Compound	Symmetry	Functional	Remark	Alloy formation enthalpy from the F-43m parent compounds InSb and InBi [meV per atom]
In<sub>4</sub>Bi<sub>3</sub>Sb	P-43m, no. 215	HSE06	doubtful: it includes the strain energy of another functional's geometry	4.033